Calculated properties

compound  symmetry  theory  magnetization M [Bohr magnetons per atom]
Au14CrGe  Amm2, orthorhombic  r²SCAN  0.00